First-principles data

When the gas-phase ion-pair formation e⁻ + P(SH) → P⁺ + SH⁻ + e⁻ is calculated with CCSD(T)//ωB97X-D3(BJ) (remark: not checked against measurements; a ground state's spin is unsure), the thermochemical threshold energy at 0 K is 10.83 eV.
We ran r2SCAN+rVV10 on a short-circuited NbN(111)/AlN(0001)/NbN(111) capacitor with a wurtzite film and Nb-terminated electrodes (film: 8 cation layers, single domain, electrodes: cubic (B1) NbN strained to film, interfaces: abrupt) (remark: not checked against measurements) and found that its lower principal strain of the electrode to fit the film (positive if tensile) is -0.4 % and its higher principal strain of the electrode to fit the film (positive if tensile) is -0.4 %.
When HfCl4 adsorbed on a full inhibitor layer of hexanethiol (bound by HexSH + OH* → C6H13S* + H2O; 4.2 per nm²), less one molecule per cell, on amorphous HfO2 surface with an OH density of 6.7 nm⁻² (1.19 nm² supercell) is calculated with transition-state theory on rev-vdW-DF2//r2SCAN+rVV10 (remark: not checked against measurements; one patch of a glass that a learned potential made; with estimated vibrations), the Arrhenius activation energy of molecular desorption (250 °C) is 1.41 eV, the log10 of the rate constant of molecular desorption in s⁻¹ (150 °C) is 1.0, the log10 of the rate constant of molecular desorption in s⁻¹ (250 °C) is 4.2 and the log10 of the rate constant of molecular desorption in s⁻¹ (350 °C) is 6.4.
We ran r2SCAN on HSE06 geometries on the vacancy-aluminum pair (Vac_{N}–Al_{Si}) in Si2N2O (disilicon dinitride oxide) [Cmc2_1] (charge -1, spin 1/2, about C1 symmetry, nucleus: O with 2 Si at 1.62 to 1.65 Å, 1.65 Å from the atom with the most spin) (remark: in a test radical the isotropic part was over 25% off the all-electron value) and found that its isotropic ¹⁷O hyperfine coupling a is -28.6 MHz and its axial ¹⁷O hyperfine coupling b (A∥ = a + 2b) is -5.96 MHz.
We ran r2SCAN with HSE06 band edges + a polaron self-interaction correction on B on Zr's site in HfZrO4 [P21] (an ordered alloy) (remark: the host's gap may be too narrow; the carriers probably lie mostly on the host's atoms; this method missed its lab check) and found that its transition level above valence band (+3/0) is 0.90 eV, its transition level below conduction band (+3/0) is 4.81 eV, its transition level above valence band (0/-1) is 1.12 eV and its transition level below conduction band (0/-1) is 4.59 eV.
We ran ωB97M-V/C-PCM//B3LYP-D4 with no outer waters on the anation of aqueous [WF5(H2O)] by F⁻ to give [WF6]⁻ and H2O (remark: the same calculation in ωB97M-V/SMD missed its lab check) and found that its log10 of the binding constant at 25 °C is 26.9.
We ran one-shot HSE06 on r2SCAN+rVV10 orbitals and geometries on a free-standing (001)-cut membrane of rutile-structured TiO2 (P42/mnm) comprising 10 cationic layers (2×2 cell of area 84 Å², 4 O on each side replaced one-for-one with NH) (remark: this method missed its lab check; sensitive to the arrangement of H; the k-mesh can miss a band edge) and found that its ionisation energy (from the bulk band edge, mean of both faces) is 6.32 eV.
We ran ωB97M-V//ωB97X-D3(BJ) on gaseous Si(CH2tBu)Cl2 (name: dichloro(neopentyl)silicon) (remark: not checked against measurements) and found that its adiabatic electron affinity is 2.32 eV.
When the dissociative (e,2e) reaction of gas-phase ZrFCl2 leading to neutral ZrFCl and the Cl⁺ ion is calculated with PBE0-D3(BJ)//ωB97X-D3(BJ) (remark: not checked against measurements), the thermochemical threshold energy at 0 K is 18.26 eV.
When wurtzite AlN co-doped with Zn (33.3% of cation sites) and V (16.7% of cation sites) (fully relaxed Al24Zn16V8N48 supercell, one special quasi-random structure) is calculated with HSE06 hybrid DFT, the longitudinal sound speed along c at open circuit is 7.99 km/s.
When B substituting for Si at the Σ11 (113)[1-10] symmetric tilt grain boundary in fluorite CoSi2 (2.13 solute atoms per nm²) is calculated with PBEsol + Landauer transport (remark: the same calculation in r2SCAN missed its lab check on pure metals' clean boundaries; may not be converged), the specific resistance added to the clean boundary's is -0.27 fΩ m², the specific resistance is 1.60 fΩ m², the mean electron reflection probability is 56.4 % and the Landauer conductance per area is 0.3528 ×10¹⁵ S/m².
We ran rev-vdW-DF2//r2SCAN+rVV10 on SiH2(NHtBu)2 adsorbed on Si0.5Ge0.5(100)-(2×1), with one Cl on each dimer atom (molecular adsorption, coverage 0.41 nm⁻²) (remark: not checked against measurements; one random arrangement of the alloy) and found that its adsorption energy (negative if bound) is -0.45 eV.
We ran HSE06 hybrid DFT on the nitrogen-lithium pair (N_{O}–Li_{Zn}) in InGaZnO4 (IGZO) [P2/m] (cation-ordered structure, lowest-energy configuration for each charge state) (remark: the supercell may bias an open shell's anisotropy; not checked against measurements) and found that its lowest principal value of the elastic dipole (positive if it expands the crystal) (charge -1, Fermi level at the valence band top) is -2.9 eV, its middle principal value of the elastic dipole (positive if it expands the crystal) (charge -1, Fermi level at the valence band top) is 0.1 eV and its highest principal value of the elastic dipole (positive if it expands the crystal) (charge -1, Fermi level at the valence band top) is 1.7 eV.
When the reaction N-H* + Hf(NMe2)4 → N-Hf(NMe2)3* + HNMe2 (Hf(NMe2)4 = tetrakis(dimethylamido)hafnium) at a full inhibitor layer of CF3COOH (bound by CF3COOH + NH2* → C2O2F3* + NH3; 3.4 per nm²) on amorphous Si3N4 with 4.3 NH2 and 4.3 NH per nm² (1.16 nm² cell) is calculated with r2SCAN+rVV10 (remark: not checked against measurements; its edge-sharing tetrahedra may be unusually reactive; one patch of a glass that a learned potential made; the slab has a lower form), the transition-state energy (relative to the separated reactants) is 0.55 eV, the activation barrier (from the adsorbed state) is 1.42 eV, the shift of the transition-state energy by the inhibitor (inhibited less uninhibited surface, each at its best site) is 1.47 eV, the reaction energy (from the separated reactants to the adsorbed products) is 0.30 eV and the reaction energy (from the separated reactants to the separated products) is -0.50 eV.
We ran r2SCAN-D4//ωB97X-D3(BJ) on F⁻ production by DEA to gas-phase GeF(OH)3 with Ge(OH)3 as the neutral fragment (remark: not checked against measurements) and found that its thermochemical threshold energy at 0 K is 2.05 eV.
When the gas-phase reaction Ag(hfac)(PF3) → Ag(hfac) + PF3 (hfac: hexafluoroacetylacetonato) is calculated with a collision-limit estimate on r2SCAN-D4//PBE0-D3(BJ) (remark: not checked against measurements), the log10 of an upper bound on the high-pressure rate constant in s⁻¹ (200 °C) is 4.0, the log10 of an upper bound on the high-pressure rate constant in s⁻¹ (300 °C) is 6.5 and the log10 of an upper bound on the high-pressure rate constant in s⁻¹ (400 °C) is 8.2.
We ran r2SCAN meta-GGA on an N dangling bond (backed by two Si) near the interface of Si3N4 on Si(001) (0.1 Å into the amorphous Si3N4 from interface 1, total charge +1, reaction: N-H → bare N + H in a nearby bond) (remark: one path at one site in one model; a carrier stays in the bands, so the reacting atoms have another charge; only H's modes are counted; not checked against measurements) and found that its zero-point correction to the forward barrier (with hydrogen) is -0.167 eV, its zero-point correction to the forward barrier (with deuterium) is -0.118 eV, its zero-point correction to the reverse barrier (with hydrogen) is -0.067 eV, its zero-point correction to the reverse barrier (with deuterium) is -0.048 eV, its zero-point correction to the reaction energy (with hydrogen) is -0.100 eV and its zero-point correction to the reaction energy (with deuterium) is -0.071 eV.
We ran HSE06+D3(BJ)//r2SCAN+rVV10 on a cluster of 6 iridium atoms on the (101) face of α-cristobalite SiO2 bearing 4.9 silicon-bound CH3 groups per square nanometer (lowest-energy isomer identified, without surface reaction) (remark: the same calculation in r2SCAN+rVV10 missed its lab check; rests on an intact structure that is metastable against reacting with the surface) and found that its binding energy per atom against isolated adatoms (positive if bound) is 3.12 eV, its binding energy per atom against free atoms (positive if bound) is 3.69 eV and its energy to split into adsorbed clusters of 4 and 2 atoms is 4.28 eV.
When [FeF4(H2O)2]⁻ + F⁻ = [FeF5(H2O)]²⁻ + H2O (aqueous) is calculated with ωB97M-V/SMD//B3LYP-D4 with 12 explicit outer waters (remark: this method missed its lab check; the method's mean absolute error on like measurements is 1.8 log units), the log10 of the binding constant at 25 °C is -0.2 and the standard Gibbs energy of reaction at 25 °C is 1.2 kJ/mol.
We ran rev-vdW-DF2 on solid Al(C12H22N3)(Me)2 (C12H22N3 has SMILES CN(C)Cc1ccc(CNC(C)(C)C)[n-]1) (molecular crystal, SG P21/c, 4 f.u./primitive cell) (remark: this method missed its lab check on differences between like compounds; this functional's sublimation energies depend on the pseudopotentials) and found that its static sublimation energy (no vibrations) is 130.4 kJ/mol, its sublimation enthalpy at 298 K (estimated as the static energy minus 2RT) is 125.4 kJ/mol, its energy to separate the crystal into unrelaxed molecules is 136.5 kJ/mol and its energy change of a free molecule on relaxing from its shape in the crystal is -6.2 kJ/mol.
When Sn on Si's site next to interstitial Fe in diamond cubic Si [Fd-3m] (charge +1, spin 3/2, about C2v symmetry, nucleus: Si with 4 Si at 2.35 to 2.36 Å, 4.77 Å from the atom with the most spin, mean of 2 alike) is calculated with PBEsol on HSE06 geometries, the net spin on the atom (in its Voronoi cell) is 0.005 electrons.
We ran RPBE on the Rh2Si-terminated MnP-type RhSi(101) / 2.6 O atoms per nm² / Rh2Si-terminated MnP-type RhSi(101) junction (from bottom to top, no twist between close-packed directions, aligned leads) (remark: the same calculation in r2SCAN missed its lab check; an idealized interface; the parted faces rebuild; a lower structure may exist) and found that its work of separation (at the weakest cut) is 2.35 J/m².
When an isolated pair of neutral K and Re atoms (lowest electronic state found, relative to the separate atoms) is calculated with scalar-relativistic ωB97M-V (remark: not checked against measurements), the interaction energy (0.7 Å apart) is 617.9 eV, the interaction energy (0.8 Å apart) is 371.6 eV and the interaction energy (0.9 Å apart) is 228.6 eV.
We ran transition-state theory on rev-vdW-DF2//r2SCAN+rVV10 on the reaction [C6H6N]* + Hf(OtBu)4 → OtBu* + [C6H6N]Hf(OtBu)3 (Hf(OtBu)4 = tetrakis(tert-butoxo)hafnium) at a full inhibitor layer of aniline (bound by aniline → C6H6N* + ½ H2; 5.4 per nm²), less one molecule per cell, on clean (111) facet of Cu (in-plane cell area 1.48 nm², pressure of the gas 10 Pa) (remark: not checked against measurements; a higher saddle may lie on the way; a surface atom is drawn up, over an unknown barrier; an inhibitor lifts off the surface, over an unknown barrier; an unconfirmed saddle; with estimated vibrations) and found that its log10 of the net rate per site in s⁻¹, ignoring competing reactions (150 °C) is -28.1, its log10 of the net rate per site in s⁻¹, ignoring competing reactions (250 °C) is -23.6 and its log10 of the net rate per site in s⁻¹, ignoring competing reactions (350 °C) is -20.5.
When MoO2Cl2* → MoO2Cl* + Cl* on O-precovered, Si-terminated tetragonal MoSi2(112) (7.3 O/nm²) (surface cell area 1.24 nm²) is calculated with harmonic transition-state theory on optB88-vdW//rev-vdW-DF2 (remark: the same calculation in rev-vdW-DF2 missed its lab check on clean surfaces' barriers; the layer has a lower arrangement that the search missed; the surface itself rearranges; may include a further rebuilding of the surface; may be too fast, as any rise to the separated fragments isn't counted), the log10 of the reaction probability per collision from the gas (300 °C, if the layer doesn't block it) is 0.0.
We ran DFT (PBEsol) on rock salt GaN with O on 12.5% of the anion sites and compensating vacancies on 4.17% of the cation sites (stress-free, Ga46N42O6 cell) (remark: not checked against measurements) and found that its lattice constant a is 4.231 Å.
When Ge-for-Se substitution in a freestanding 2H-phase WSe2 monolayer is calculated with r2SCAN+rVV10, the most stable charge with Fermi level in mid gap is -1 e.
We ran r2SCAN meta-GGA on Rh on Ir's site at the coherent twin boundary on (111) in Ir [Fm-3m] (remark: not checked against measurements) and found that its segregation energy (on the site nearest the fault plane, negative if bound) is -0.037 eV.
We ran DFT-LDA on La,Ta co-doped antipolar orthorhombic Pbca ZrO2 with 12.5% La and 12.5% Ta on the cation sites (fully relaxed Zr24La4Ta4O64 supercell, one special quasi-random structure) (remark: not checked against measurements) and found that its shortest edge of the pseudocubic cell is 5.052 Å, its middle edge of the pseudocubic cell is 5.089 Å and its longest edge of the pseudocubic cell is 5.238 Å.
When titanium on a lattice site (Ti_{Co}) in hcp cobalt is calculated with RPBE (remark: this method missed its lab check), the relaxation volume is 3.7 Å³, the slope of the formation energy with tensile biaxial strain in the (001) plane is -56 meV/% and the slope of the formation energy with tensile strain under uniaxial stress along [100] is -16 meV/%.
We ran r2SCAN+rVV10 on the removal of one surface atom as H2O(g) on hydroxylated α-Al2O3(0001), with 15.3 bridging OH per nm², after adsorbing 5.8 HF per nm² (1.37 nm² cell) (remark: not checked against measurements; a rebuilt layer, which a real surface needn't reach; an upper bound) and found that its removal energy (at the easiest site found, with any ligands taken from the surface) is 0.85 eV.
When gallium-doped wurtzite Al0.67Sc0.33N (8.33% of cation sites) ((0001)-oriented film at -1% biaxial strain, single Al28Sc16Ga4N48 special quasirandom structure, monodomain) is calculated with r2SCAN meta-GGA (remark: the same calculation in r2SCAN+rVV10 missed its lab check), the piezoelectric constant d33,f of a clamped film (along its normal) is 8.25 pm/V.